Calculated properties

[scalar-relativistic r2SCAN] isolated neutral Fe–I diatomic system, lowest electronic state found, positive if the I end is positive: dipole moment function μ(R) at R = 2.2 Å = -3.40 D